Within harmonic transition-state theory on optB88-vdW//rev-vdW-DF2, *RhF6 → *RhF5 + *F on Rh(111) predosed with fluorine to 9.9 atoms nm⁻² (1.01 nm² cell) (remark: the same calculation in rev-vdW-DF2 missed its lab check on clean surfaces' barriers; any barrier to entering the layer is left out; may be too fast, as any rise to the separated fragments isn't counted) is found to have a decadic logarithm of the reactive sticking coefficient at 300 °C in the absence of blocking by the layer of 0.0. Co(CO)3(NO)* → Co(CO)2(NO)* + CO* over CoSi(100) terminated by Co and Si, CH3 precoverage 5.1 nm⁻² (1.17 nm² cell) was studied in harmonic transition-state theory on optB88-vdW//rev-vdW-DF2 (remark: the same calculation in rev-vdW-DF2 missed its lab check on clean surfaces' barriers; the barrier may be too high, as the path starts above the reactants' lowest state; the layer rearranges into a higher form than its reference, and a lower one may exist; any barrier to entering the layer is left out; may be too fast, as any rise to the separated fragments isn't counted), where its decadic logarithm of the reactive sticking coefficient at 300 °C in the absence of blocking by the layer equals 0.0. Within harmonic transition-state theory on RPBE//rev-vdW-DF2, the reaction SiH3N(CH3)2* → N(CH3)2* + SiH3* on Si-terminated NbSi2(10-12) precovered with 9.1 Cl per nm² (1.53 nm² cell) (remark: the layer has a lower arrangement that the search missed; the surface itself rearranges; the layer rearranges into a higher form than its reference, and a lower one may exist; the search may have missed a lower arrangement of the layer; may include a further rebuilding of the surface; may be too fast, as any rise to the separated fragments isn't counted) is found to have a decadic logarithm of the reactive sticking coefficient at 300 °C in the absence of blocking by the layer of -27.7. the surface reaction (CH3)2NNH2_ads → CH3N(CH2)NH2_ads + H_ads on Ir(111) with 7.8 × 10¹⁴ cm⁻² of preadsorbed Cl (1.03 nm² cell) was studied in harmonic transition-state theory on r2SCAN+rVV10//rev-vdW-DF2 (remark: the same calculation in rev-vdW-DF2 missed its lab check on clean surfaces' barriers; the search may have missed a lower arrangement of the layer; any barrier to entering the layer is left out; may be too fast, as any rise to the separated fragments isn't counted), where its decadic logarithm of the reactive sticking coefficient at 300 °C in the absence of blocking by the layer equals -0.1.